Computed values

Compound, Space group, Theory, Result
BaI2, P-62m, r²SCAN+rVV10, frequency of the lowest Γ-point optical mode 37 cm-1; maximum phonon frequency ω_max at the Gamma point (no NAC) 112 cm-1
Li4BN2(N3), P4/mmm, r²SCAN+rVV10, frequency of the lowest Γ-point optical mode 58 cm-1; maximum zone-center phonon frequency with LO-TO splitting 2258 cm-1